First-principles data

## CoZrGe(001) surface (Pnma, No. 62), 7.1 Å film
DFT-r2SCAN results
mean distance to the nearest neighbour: 2.472 Å
distance between the film's outermost nuclei: 5.899 Å
shortest distance between two atoms: 2.300 Å

## Mg7AlPt4 (C2), middle pair
DFT-HSE06 results
density of states within about 0.4 eV of the Fermi level: 0.292 states/eV per atom

## BiPbPO5 (P-1, No. 2)
DD-r2SCANH+SOC results
computed band gap: 5.4 eV

## AlLaSiO5 (C2/c, No. 15)
DFT-PBEsol results
volume: 11 Å³ per atom

## Ti4N (Pm-3m, No. 221)
HISS results
computed band gap: 0.0 eV

## Ga4B3P7 (Cm), neutral P vacancy (site 2 of 7), 42-atom cell, from the pure elements
PBEsol+D3 results
remark: doubtful: it includes the strain energy of another functional's geometry
formation energy: 3.2 eV

## Al5Ga2P4As3 (R3m, No. 160), N atom occupying a P lattice site (NP) (site 3 of 4), 1 in 16
DD-r2SCANH results
computed widest gap near the Fermi level: 1.375 eV
computed gap between filled and empty levels: 1.375 eV

## Tl2PdF6(10-10) surface (P-3m1, No. 164), 10.2 Å film
HLE16 results
ionization potential: 8.6 eV

## TaLaBa2O6 (R-3, No. 148), Ac atom occupying a Ba lattice site (AcBa), 1 in 8
DFT-r2SCAN results
lattice constant a: 6.165 Å
lattice constant c: 14.71 Å
mean distance from the doped site to its 3 nearest neighbours: 2.565 Å
change in volume per atom: -0.329 %

## BiYBa(001) surface (I4/mmm, No. 139), 9.1 Å film
DFT (LDA) results
density of states within about 0.2 eV of the Fermi level: 1.625 states/eV per atom

## AlGa2La4 (R-3m, No. 166)
r2SCAN+D3(BJ) results
formation energy: -0.4 eV per atom

## KClF2(11-20) surface (R-3m, No. 166), 6.5 Å film
DFT-PBEsol results
electron affinity: 3.1 eV